According to r2SCAN, chalcopyrite CuInS2 (I-42d) has a calculated energy band gap of 0.4 eV. As measured, CuInS2 (I-42d) has a band gap of 1.55 eV (chalcopyrite, direct).
According to PET-OMat-S (machine-learned potential), rhombohedral PbSnSeTe (R3m, rhombohedral) has a volume per atom of 32 Å³/atom.
At the HSE06@PBE level, a 2D sheet of monoclinic BiSbSeTe₂ (C2/m, monoclinic) (1L) shows an ionization energy of 5.2 eV.
According to r2SCAN+D3(BJ), Zr incorporated on the Y sublattice (Zr_Y) (site 3 of 3) in rhombohedral Y₃Sc₄N₇ (yttrium scandium nitride) (R3m, rhombohedral) (1 of 9 replaced) has an energy of substitution of -0.7 eV.
According to HSE06@PBE, the (10-10) surface of K2GeF6 (P-3m1) (14.6 Å film) has a calculated direct band gap of 8.337 eV.
At the PBEsol level, a neutral Ga-on-Au antisite in AuGaAl (I-4m2) (under +4.5% of biaxial strain in the (001) plane, 24-atom cell) shows a DOS within ~0.4 eV of EF of 0.296 states/eV per atom.
At the PBE level, the (11-20) surface of InGaNSb (P3m1) (3.9 Å film) (remark: doubtful: it includes the strain energy of another functional's geometry) shows a surface energy of 0.2 J m-2.
According to vdW-DF, O substituting for N (site 7 of 8) in GeSi5N8 (Pm) (1 in 16) (remark: doubtful: it includes the strain energy of another functional's geometry) has an energy of substitution of 1.2 eV.
At the PBE level, the (11-20) surface of In2GaAlN4 (P3m1) (8.4 Å film) shows an average nearest-neighbor distance of 1.955 Å, an extent of the slab's atomic coordinates along the surface normal of 7.153 Å and a shortest interatomic distance of 1.815 Å.
According to r2SCAN, a (0001) surface slab of Ni (nickel) (around 12 angstroms thick, outermost nickel swapped out for cobalt) has a net magnetization of 1.1 μB/atom.
At the r2SCAN+rVV10 level, Cl incorporated on the S sublattice (Cl_S) (site 3 of 3) in triclinic ordered W₀.₂₅Mo₀.₇₅S₀.₇₅Te₁.₂₅ (P1, triclinic) (1 of 6 replaced) shows an energy of substitution of 1.0 eV.
According to PBE+D3, the (101̄0) surface of hexagonal MgTe (magnesium telluride) (P6₃mc, hexagonal) (d_slab = 11.8 Å) has a CBM depth below vacuum of 3.8 eV.
At the LDA level, a 2D sheet of 2H-tungsten telluride (P6₃/mmc, hexagonal) (2-layer) shows an ionization energy of 4.7 eV.
At the PBE level, cubic ordered Ba₀.₂₅Sr₀.₇₅ (Fm3̄m, cubic) shows a K0 of 11 GPa.
At the WC level, monoclinic ordered Cd₀.₂₅Mg₀.₅Zn₀.₂₅S₀.₇₅Se₀.₂₅ (Cm, monoclinic) shows a ΔHf of -1.1 eV per atom.
At the optB88-vdW level, monoclinic ordered NiGe₀.₅Si₀.₅ (P2₁/m, monoclinic) shows a ΔHf of -0.3 eV per atom.
At the MACE-MPA-0 (machine-learned potential) level, a neutral Co-on-Al antisite (Co_Al) in monoclinic CoAl (cobalt monoaluminide) (C2/m, monoclinic) (aluminum-rich, 36 atoms/cell) shows an E_form of 2.2 eV.
According to LDA, rock-salt zirconium mononitride has a DOS within ~0.2 eV of EF of 0.321 states/eV per atom and a Fermi velocity averaged over the Fermi surface of 10.54 10⁵ m/s.
At the rev-vdW-DF2 level, trigonal Co₂NiSi₆ (cobalt nickel silicide) (P3̄m1, trigonal) (remark: doubtful: it includes the strain energy of another functional's geometry) shows a ΔHf of -0.4 eV per atom.
According to PBE, a neutral interstitial H atom (Hᵢ) in L12 Ni₃Fe (supercell size: 32 atoms) has a DOS within ~0.4 eV of EF of 0.858 states/eV per atom, a spin polarisation in the vicinity of the Fermi level of -60.40 % and a largest on-site spin moment of 2.934 μ_B.
At the PET-OMat-S (machine-learned potential) level, the (11-20) surface of Hf2Zr2CN3 (R3m) (6.4 Å film) shows a surface energy of 2.5 J m-2.
At the HSE06@PBE level, the (010) surface of orthorhombic YTlBr₄ (yttrium thallium bromide) (Cmmm, orthorhombic) (d_slab = 15.7 Å) shows an ionization energy of 7.0 eV.
At the HSE06@PBE level, a 2D sheet of monoclinic SnPtS₄ (tin platinum sulfide) (C2/m, monoclinic) (1L) shows an ionization energy of 6.8 eV.
At the GLLB-SC level, CdI2-type hafnium disulphide shows an electron effective mass of 0.63 m_e.